{"compound": "Nb3Si2 (110) contact on Pb2ZrTiO6 (100) [perovskite (110)]", "method": "r2SCAN+rVV10 with HSE06 band edges", "remark": "this method failed a lab check: a barrier's change between two metals on one substrate", "p-type Schottky barrier [eV]": 2.89}
{"compound": "Ga0.8Si0.2O1.6 on GaN", "method": "r2SCAN with hybrid band edges", "remark": "a learned potential made the glass", "valence-edge offset (hole barrier) [eV]": 1.42}
{"compound": "Er2Si2O7 on 4H-SiC", "method": "r2SCAN with hybrid band edges", "remark": "a learned potential made the glass; 4f levels left out", "valence-edge offset (hole barrier) [eV]": 2.40}
{"compound": "BiW/ZrO2", "method": "r2SCAN with HSE06 band edges", "remark": "a learned potential made the glass; doubtful", "p-type Schottky barrier [eV]": 3.58}
{"compound": "HfPd/HfO2", "method": "r2SCAN with HSE06 band edges", "remark": "a learned potential made the glass; doubtful", "p-type Schottky barrier [eV]": 4.32}
{"compound": "OsTa/SiO2", "method": "r2SCAN with HSE06 band edges", "remark": "a learned potential made the glass; doubtful", "p-type Schottky barrier [eV]": 5.24}
{"compound": "SbSc/HfO2", "method": "r2SCAN with HSE06 band edges", "remark": "a learned potential made the glass; doubtful", "p-type Schottky barrier [eV]": 4.56}
{"compound": "Ta0.6La0.4O2.1 on 4H-SiC", "method": "r2SCAN with hybrid band edges", "remark": "a learned potential made the glass", "valence-edge offset (hole barrier) [eV]": 2.42}
{"compound": "Ta3Mo/ZrO2", "method": "r2SCAN with HSE06 band edges", "remark": "a learned potential made the glass; doubtful", "p-type Schottky barrier [eV]": 3.91}
{"compound": "GaPt/ZrO2", "method": "r2SCAN with HSE06 band edges", "remark": "a learned potential made the glass; doubtful", "p-type Schottky barrier [eV]": 3.68}
{"compound": "PtRh/SiO2", "method": "r2SCAN with HSE06 band edges", "remark": "a learned potential made the glass; doubtful", "p-type Schottky barrier [eV]": 4.32}
{"compound": "Ti3Ta/Al2O3", "method": "r2SCAN with HSE06 band edges", "remark": "a learned potential made the glass; doubtful", "p-type Schottky barrier [eV]": 4.65}
{"compound": "Ba/Al2O3", "method": "r2SCAN with HSE06 band edges", "remark": "a learned potential made the glass; doubtful", "p-type Schottky barrier [eV]": 5.02}
{"compound": "Ti3Tc/HfO2", "method": "r2SCAN with HSE06 band edges", "remark": "a learned potential made the glass; doubtful", "p-type Schottky barrier [eV]": 4.25}
{"compound": "Hf3Cd/Al2O3", "method": "r2SCAN with HSE06 band edges", "remark": "a learned potential made the glass; doubtful", "p-type Schottky barrier [eV]": 4.63}
{"compound": "Co3Cr on amorphous ZrO2", "method": "r2SCAN with HSE06 band edges", "remark": "a learned potential made the glass; doubtful", "p-type Schottky barrier [eV]": 3.55}
{"compound": "VN (100) contact on Sb2TeSe2 (0001)", "method": "r2SCAN+rVV10 with HSE06 band edges", "remark": "this method failed a lab check: a barrier's change between two metals on one substrate", "p-type Schottky barrier [eV]": 0.732}
{"compound": "Zr3Pt on amorphous HfO2", "method": "r2SCAN with HSE06 band edges", "remark": "a learned potential made the glass; doubtful", "p-type Schottky barrier [eV]": 4.39}
{"compound": "Sr3Ir/ZrO2", "method": "r2SCAN with HSE06 band edges", "remark": "a learned potential made the glass; doubtful", "p-type Schottky barrier [eV]": 4.39}
{"compound": "CaHfO3 on GaN", "method": "r2SCAN with hybrid band edges", "remark": "a learned potential made the glass", "valence-edge offset (hole barrier) [eV]": 1.15}
{"compound": "TlW on amorphous HfSiO4", "method": "r2SCAN with HSE06 band edges", "remark": "a learned potential made the glass; doubtful", "p-type Schottky barrier [eV]": 4.71}
{"compound": "Ru3La/Al2O3", "method": "r2SCAN with HSE06 band edges", "remark": "a learned potential made the glass; doubtful", "p-type Schottky barrier [eV]": 4.84}
{"compound": "Al0.6Zr0.4O1.7 on GaN", "method": "r2SCAN with hybrid band edges", "remark": "a learned potential made the glass", "valence-edge offset (hole barrier) [eV]": 1.24}
{"compound": "Mo3Y/ZrO2", "method": "r2SCAN with HSE06 band edges", "remark": "a learned potential made the glass; doubtful", "p-type Schottky barrier [eV]": 4.33}